* second intermediate in the aqueous cleavage of the Si-O bond of Si(OH)F2-OH by HF2⁻, 3 further explicit waters, etchant at 1 mol/L, associative path; at this point: adduct: ωB97M-V/SMD//B3LYP-D4 Si-O Wiberg bond order (bond to the leaving group) 0.48, charge of the central Si in Knizia's intrinsic atomic orbital scheme 1.95 e, intrinsic atomic orbital (IAO) charge of the departing oxygen -0.78 e